| Compound | Symmetry | System | Functional | Remark | Harmonic average of the effective mass of holes over crystal directions [m_0] |
|---|---|---|---|---|---|
| OsO4 | I-42m | at 1 GPa | HSE06+D3 | doubtful | 4.238 |